Computed values

DFT-HSE06 gives the (110) surface of TaPd in P4/mmm (7.9 Å film) a mean density of states in a window of roughly ±0.2 eV centred on E_F of 0.855 states/eV per atom.